crystal	space group	functional	result
orthorhombic La2Pd2Pt	Immm	r2SCAN	bare plasma frequency ωpl 3.95 eV; root-mean-square Fermi velocity 5.13 ×10⁵ m/s; resistivity–mean free path product (ρλ) 16.9 ×10⁻¹⁶ Ω m²; minimum plasma energy ħω_p 3.56 eV; largest principal value of ωp 4.18 eV; ρ0λ along the best axis 14.5 ×10⁻¹⁶ Ω m²
orthorhombic Ca2Pt3Al9	Cmcm	r2SCAN	Bader partial charge averaged over Ca sites 1.27 e; Bader partial charge averaged over Pt sites -4.61 e; Bader partial charge averaged over Al sites 1.25 e
tetragonal ordered Mg0.2Zn0.8Ni	P4/mmm	r2SCAN	imaginary dielectric function ε2 (interband only) at 0.5 eV 47; imaginary dielectric function ε2 (interband only) at 0.75 eV 31; imaginary dielectric function ε2 (interband only) at 1 eV 26; imaginary dielectric function ε2 (interband only) at 1.25 eV 23; imaginary dielectric function ε2 (interband only) at 1.5 eV 20; imaginary dielectric function ε2 (interband only) at 2 eV 13
monoclinic Sc(O2)(PO4)	P2_1/c	r2SCAN	stiffness matrix element C11 91.9 GPa; stiffness matrix element C12 48.8 GPa; stiffness matrix element C13 57.3 GPa; stiffness matrix element C22 69.0 GPa; stiffness matrix element C23 48.8 GPa; stiffness matrix element C33 83.4 GPa